diffusion Monte Carlo on cohesion (with LDA's fixed nodes, against r²SCAN) predicts that orthorhombic LaYO3 (Pnma) has a DMC correction to E_coh of 0.10 eV atom⁻¹.

diffusion Monte Carlo on cohesion (with LDA's fixed nodes, against r²SCAN+rVV10) predicts that YHSe (P-6m2) has a DMC correction to E_coh of -0.03 eV atom⁻¹ and a decrease in cohesive energy E_coh with diffusion Monte Carlo (DMC) of 0.03 eV atom⁻¹.